First-principles data

DD-PBE0 on HSE06 geometries gives hafnium-site tantalum complexed with hafnium-site magnesium in monoclinic HfO2 (P21/c) (charge -2, spin 1/2, about C1 symmetry, nucleus: Hf with 7 O at 2.06 to 2.24 Å, 3.44 Å from the atom with the most spin) a Voronoi atomic spin population ρ of 0.011 electrons. r2SCAN predicts that an O atom (bonded to 3 In and 1 Zn; 2.86 Å from the defect) at an O vacancy holding two H (charge 0; as two H on metals; the missing O was bonded to 3 In; nearest metals In at 1.9 Å, In at 2.3 Å, In at 2.4 Å, Zn at 3.2 Å and Zn at 3.3 Å) in amorphous ternary oxide containing indium and zinc in a mole ratio of 1 to 1 (remark: such values missed their lab check; a learned potential made the glass; includes a lasting rearrangement of the glass) has a ¹⁷O C_Q of 2.03 MHz and an EFG tensor asymmetry of 0.80. rev-vdW-DF2 predicts that CH3CH2I* → CH2CH2I* + H* on Ir(111) precovered with 7.8 CO/nm² (1.03 nm² surface supercell) (remark: this method missed its lab check on clean surfaces' barriers; the barrier may be too high, as the path starts above the reactants' lowest state; the layer rearranges into a higher form than its reference, and a lower one may exist) has an energy of the activated complex relative to the reactant in the gas phase of 0.86 eV and a change in transition-state energy from the clean surface, with both energies relative to the gas of 1.82 eV. dielectric-dependent r2SCAN hybrid on r2SCAN geometries predicts that Ga-site In in the core of the 30° Ga-core Shockley partial in GaP (F-43m) (Burgers vector 1/6⟨112⟩, line along ⟨110⟩, glide plane (111), core structure: glide set, with its core atoms paired along the line, one defect per 15.4 Å of line) (remark: the same calculation in r2SCAN missed its lab check in Si) has an Eb to the dislocation (q = 0, Eb > 0 attractive) of 0.24 eV. BEEF-vdW on rescaled rev-vdW-DF2 geometries predicts that atomic fluorine occupying a subsurface interstice of nickel/silicon-terminated NiSi(010) (b < a < c, F adlayer at 10.4 nm⁻² (6/cell), most weakly held adatom, most stable site in the 2.15–4.3 Å depth range, coadsorbed atoms left on the surface) (remark: the same calculation in rev-vdW-DF2 missed its lab check on pure metals; a whole plane shifted sideways, so it may depend on the slab's size; metastable, as a structure with a displaced host atom lies lower; reference state: metastable, as a structure with a displaced host atom lies lower) has an energy relative to adsorbed F of 3.69 eV. PBEsol gives the band of the antisymmetric Si-C stretch of CH3 bonded to Si (mixed with the rock of CH3 bonded to Si; one mode per cell) at the reacting site before the step O-SiMe3* + ZnEt2 → O-ZnEt* + SiMe3Et (earlier: SiMe3(NMe2) binds at O-H and loses NMe2 as HNMe2) on α-cristobalite SiO2(101) with 4.9 single silanols per nm² (1.6 nm² cell) (remark: such values missed their lab check in r2SCAN+rVV10; less sure, as it couples to atoms that were held) a harmonic wavenumber of 670 cm^-1. PBEsol (partly with r2SCAN force constants) + T-matrix and Boltzmann transport predicts that Ni on Ga's site in wurtzite GaN (P63mc) (charge -1, 2 unpaired electrons, no free-carrier scattering, 1e20 defects/cm³, averaged over directions) (remark: the same calculation in r2SCAN missed its lab check on dopants that give free carriers; the defect's scattering is probably a little low; leaves out scattering by the defect's spin or reorientation; from a small supercell, whose images affect the defect strongly; sensitive to a small gap between the defect's levels) has a 200 K lattice thermal conductivity of 148 W/m·K, a 400 K lattice thermal conductivity of 86.9 W/m·K and a 600 K lattice thermal conductivity of 62.8 W/m·K. HSE06 ΔSCF on r2SCAN+rVV10 geometries predicts that an Al atom (in C4H10AlO2; bonded to 2 O, and to 3 O of the surface) of the adsorbed product of the step O-AlMe(OiPr)* + H2O2 → O-Al(OMe)(OiPr)* + H2O (earlier: AlMe2(OiPr) monomer binds at O-H and loses Me as CH4) on hydroxylated α-Al2O3(0001), with 15.3 bridging OH per nm² (coverage 0.73 per nm²) (remark: its lab check passed, but had no case like this; its calibration, in a metal, may not carry over; the product may have lower forms) has an Al 2p3/2 core ionization energy (relative to the vacuum level of the surface with no adsorbate, calibrated using one experimental peak) of 77.59 eV. DD-PBE0 on HSE06 geometries predicts that silicon-site phosphorus complexed with silicon-site magnesium in 4H-SiC (P63mc) (4H polytype, charge +1, spin 1, on the quasi-cubic site of Si and the quasi-cubic site of Si, about C1 symmetry, nucleus: C with 4 Si at 1.88 to 1.90 Å, 2.88 Å from the atom with the most spin) has a carbon-13 contact hyperfine coupling of 5.24 MHz, a dipolar ¹³C hyperfine coupling constant T (A∥ = a_iso + 2T) of 4.26 MHz and a Voronoi atomic spin population ρ of 0.076 electrons. rev-vdW-DF2 gives SiH2CH3 on the Si-terminated (112) surface of tetragonal MoSi2 bearing 1.8 C6H6 species per nm² (1.65 nm² surface supercell) (remark: this method missed its lab check on clean surfaces) a formation energy (gas-phase references: CH4, SiH4, H2) of -0.46 eV. HSE06-D3(BJ)//r2SCAN+rVV10 predicts that the etch step *Zr + *OH + HF(g) + HF(g) → *Zr-F + HF(g) + H2O(g) (HF turning OH into H2O, with a second HF as the proton's relay) on hydroxylated ZrO2(-111) (monoclinic) bearing 2.3 terminal OH/nm², 2.3 bridging OH/nm² and 2.3 H2O/nm² (1.33 nm² supercell) (remark: not checked against measurements) has an E(slab with both reactants co-adsorbed) − E(slab) − ΣE(isolated molecules) of -1.19 eV and an E(separated products) − E(separated reactants) of -0.47 eV. HSE06 on r2SCAN geometries gives a Ga atom (bonded to 4 O at 1.83 to 1.89 Å) (the lower in coupling of 2 such) in amorphous ternary oxide containing indium and gallium in a mole ratio of 1 to 1 (non-defective cell, melt-quench realization 8) (remark: such values missed their lab check; a learned potential made the glass; the sign means little, as η is near 1) a ⁷¹Ga quadrupolar coupling constant C_Q of -16.7 MHz. r2SCAN on r2SCAN+rVV10 geometries predicts that an O atom (bonded to C; one of 3 alike) of intact adsorbed tricarbonyl(1,3-cyclohexadiene)ruthenium on bare Cu(111) (coverage 1.14 per nm²) (remark: partly dissociated, with a bond stretched by over 18%; at best metastable, as a reacted form is lower) has a Q_Bader of O (ground state) of -1.16 e, a Bader charge of O with the core hole (hole charge included) of -0.75 e, a Bader electrons gained by the adsorbate upon core-hole creation (overestimates the charge transfer) of 0.85 and a peak-to-peak variation of the initial-state oxygen 1s shift among like atoms of 0.30 eV. binary-encounter-Bethe (BEB) theory on G0W0 levels//ωB97X-D3(BJ) gives gaseous BMe3(thf) (name: trimethyl(tetrahydrofuran)boron) (remark: not checked against measurements) an E(σ_max) for electron-impact ionization of 74 eV. HSE06 on r2SCAN geometries gives an O atom (neighbours Ga at 1.80 Å (which has 3 O), Ga at 1.81 Å (4 O); 3.23 Å from the defect) at an O vacancy holding one H (charge 0; as H on metal; the missing O was bonded to 2 In, 1 Ga and 1 Zn; nearest metals In at 2.0 Å, Zn at 2.2 Å, Ga at 2.4 Å, In at 2.9 Å and Ga at 3.5 Å) in amorphous InGaZnO_x (In/Ga/Zn molar ratio 2/3/1) (remark: not checked against measurements; a learned potential made the glass; it may ionize in a larger cell; this form is never the stable one in HSE06) an isotropic ¹⁷O hyperfine constant a_iso of -26.1 MHz, a principal value of A(¹⁷O) with the smallest magnitude of -16.2 MHz, an oxygen-17 principal hyperfine parameter A of intermediate magnitude of -16.6 MHz and a ¹⁷O HFC tensor principal value of greatest magnitude of -45.5 MHz. ωB97M-V//r2SCAN+rVV10 gives the reaction O-H* + ZrCl4 → O-ZrCl3* + HCl (first ligand exchange) on hydroxylated h-La2O3(0001) with 10.0 OH/nm² (surface cell area 1.20 nm²) (remark: not checked against measurements) an energy of reaction between isolated reactants and isolated products of -2.75 eV, a reaction energy from separated reactants to separated products, best site found of -2.88 eV, an energy change from separated reactants to products still adsorbed on the surface of -3.30 eV and an energy required to desorb the gaseous product of 0.55 eV.